Simulation summary

Q: What does LAK on r²SCAN geometries give for an O atom (bonded to 1 In and 2 Zn at 1.88 to 2.01 Å) in reduced-density amorphous InGaZnO4 (ρ = 4.75 g cm⁻³) (defect-free, quenched sample 8) (remark: such values missed their lab check; a learned potential made the glass)?
A: The ¹⁷O quadrupolar coupling constant C_Q is 4.56 MHz.